Simulation summary

* As$_{2}$In$_{4}$NSb (No. 25): hybrid DFT (HSE06) alloy formation enthalpy from the Pmm2 parent compounds In$_{4}$NSb$_{3}$ and In$_{4}$NAs$_{3}$ -2.346 meV atom⁻¹